Simulation summary

compound; symmetry; case; functional; remark; result
Pd3Zn2; Fmmm, no. 69; -; DFT-PBE; doubtful: it relaxed to a cell whose proportions differ from the given one's by over 8%; density of states within about 0.4 eV of the Fermi level 0.310 states/eV per atom
GeHf2NbO8; Pmm2, no. 25; on the lattice of Hf2ZrNbO8; DFT-PBEsol; doubtful; density of states within about 0.4 eV of the Fermi level 0.202 states/eV per atom
ThGa2C; R-3m; -; DFT-PBEsol; -; "density of states within about 0.4 eV of the Fermi level 0.418 states/eV per atom; shear modulus (Hill average) 39.33 GPa; Young's modulus (Hill average) 104.0 GPa; elastic constant C11 236.2 GPa; elastic constant C12 102.5 GPa; elastic constant C13 42.87 GPa"
Mo3S4Se4Sn; Pmm2, no. 25; -0.75% biaxial strain in the (010) plane; GFN1-xTB (tight binding); doubtful: it relaxed to a cell whose proportions differ from the given one's by over 8%; "density of states within about 0.4 eV of the Fermi level 0.283 states/eV per atom; energy relative to the unstrained cell 1.077 meV/atom; mean in-plane stress, positive in tension -1.214 GPa"